Calculated properties

At the rev-vdW-DF2 level, cubic TiGe in P2_13 shows a density of states within about 0.2 eV of the Fermi level of 0.993 states/eV per atom.
According to HSE06, tetragonal Ti4CrMoNi2 in P4/mmm has a density of states within about 0.2 eV of the Fermi level of 0.583 states/eV per atom, an elastic constant C11 of 221.1 GPa, an elastic constant C12 of 199.1 GPa, an elastic constant C13 of 104.4 GPa, an elastic constant C33 of 296.9 GPa and an elastic constant C44 of -89.67 GPa.
At the LDA level, tetragonal VPt in P4/mmm shows a density of states within about 0.2 eV of the Fermi level of 0.694 states/eV per atom and a mean Fermi velocity of 4.615 10⁵ m/s.
According to WC, a nanosheet of ordered GeS1.5Te0.5 (-0.8% equibiaxial in-plane strain) has a density of states within about 0.2 eV of the Fermi level of 0.249 states/eV per atom.
According to r2SCAN, Co4Ag3 in I4/mmm has a density of states within about 0.2 eV of the Fermi level of 0.582 states/eV per atom, a spin polarisation near the Fermi level of -61.32 % and a largest spin moment on one atom of 1.874 μB.
According to PBEsol, rhombohedral Pd3In4 in R-3m has a density of states within about 0.2 eV of the Fermi level of 0.417 states/eV per atom.
According to LDA, Al4NP2As in Pmm2 has a density of states within about 0.2 eV of the Fermi level of 0.030 states/eV per atom.
According to r2SCAN+SOC, rhombohedral Sc4AuCu2Zn in R-3m has a density of states within about 0.2 eV of the Fermi level of 0.663 states/eV per atom.
According to r2SCAN, trigonal Ga4NAs3 in P3m1 (at the lattice parameters of Ga4NP3) has a density of states within about 0.2 eV of the Fermi level of 0.050 states/eV per atom.
According to r2SCAN, tetragonal Ni2AuIn in P4/mmm (+1.5% biaxial strain in (100), no Poisson relaxation) has a density of states within about 0.2 eV of the Fermi level of 0.315 states/eV per atom, a mean Fermi velocity of 3.853 10⁵ m/s, an energy relative to the unstrained cell of 6.571 meV/atom and a mean in-plane stress, positive in tension of 4.946 GPa.
According to r2SCAN, hexagonal Pt2Al3 in P6_3/mmc (at 3 gigapascals) has a density of states within about 0.2 eV of the Fermi level of 0.384 states/eV per atom.
According to PBEsol, tetragonal Sr5Ba in P4/mmm has a density of states within about 0.2 eV of the Fermi level of 1.169 states/eV per atom, a shear modulus (Hill average) of 6.81 GPa, a Young's modulus (Hill average) of 17.19 GPa, an elastic constant C11 of 14.80 GPa, an elastic constant C12 of 10.54 GPa and an elastic constant C13 of 10.79 GPa.
According to vdW-DF-cx, monoclinic B4N2PSb in Cm has a density of states within about 0.2 eV of the Fermi level of 0.133 states/eV per atom.
At the PBEsol+SOC level, tetragonal Gd2NBi in P4/nmm shows a density of states within about 0.2 eV of the Fermi level of 0.216 states/eV per atom, a largest spin moment on one atom of 6.776 μB and a largest orbital moment on one atom, in size of 0.051 μB.
At the r2SCAN+D3(BJ)+SOC level, tetragonal Sr2IrPt3In4 in P-4m2 (at 6 gigapascals) (remark: doubtful) shows a density of states within about 0.2 eV of the Fermi level of 0.488 states/eV per atom.
According to WC, rock-salt gallium(II) telluride (at 6 gigapascals) has a density of states within about 0.2 eV of the Fermi level of 0.358 states/eV per atom and a mean Fermi velocity of 12.54 10⁵ m/s.